Computed values

the reaction O2* → 2 O* on Ru(0001) precovered with 1.3 (Cp) per nm², 1.59 nm² cell | r²SCAN+rVV10//rev-vdW-DF2 (remark: not checked against measurements; an adsorbed state may be short-lived; it may split as it lands) | surface reaction energy ΔE, each adsorbate in its own cell -3.99 eV
reaction Mo(CH2CHCH2)Cp(CO)2* → Mo(CH2CHCH)Cp(CO)2* + H* on Mo(110) | rev-vdW-DF2 (remark: this method puts whole depositions too far uphill) | surface reaction energy ΔE, each adsorbate in its own cell -1.14 eV